Compound	Space group	Case	Method	Remark	Result
rutile germanium dioxide	-	-	HSE06	or more	least vertical distance from the electrons' band to the next, near its edge, in HSE06 3 eV
Cd3GeO5	P21	carriers: electrons	HSE06	or more	least vertical distance from the electrons' band to the next, near its edge, in HSE06 3 eV
BiGaGe10O24	No. 35	carriers: electrons	HSE06	-	least vertical distance from the electrons' band to the next, near its edge, in HSE06 1.82 eV; least vertical distance from the electrons' band to the next, near its edge, in HSE06, up to 5 eV 1.82 eV
TlInTeO6	No. 150	carriers: electrons	HSE06	or more	least vertical distance from the electrons' band to the next, near its edge, in HSE06 3 eV
Tl2Ge2O7	P21/c	carriers: electrons	HSE06	-	least vertical distance from the electrons' band to the next, near its edge, in HSE06 2.27 eV; least vertical distance from the electrons' band to the next, near its edge, in HSE06, up to 5 eV 2.27 eV